r2SCAN+rVV10 predicts that a surface Cu atom (bonded to 7 Cu, and to N of the adsorbate; 0.1 Å above the adsorbate-free surface's top heavy atom; one of 2 alike) beside the adsorbed product of the step NH3 → NH2* + H* (NH3 dissociates at a bond to H) on bare Cu(110) (coverage 0.93 per nm²) (remark: the product may have lower forms) has a d_min(Cu–Cu) of 2.49 Å, a max. Cu-Cu bond distance of 2.57 Å and a distance from surface Cu to the bonded N atom of the adsorbate of 1.93 Å.